stringhamite (CaCuSiO4·H2O)
functional: r2SCAN+U
formation energy per atom: -2.18 eV/atom